Simulation summary

Formula  Symmetry  Method  Remark  Formation energy referenced to the C2/m phases of Pt3S4Te2 and Pt3S4Se2 [meV per atom]
Pt3S4TeSe  #8  MS-B86bl  doubtful: it includes the strain energy of another functional's geometry  2.565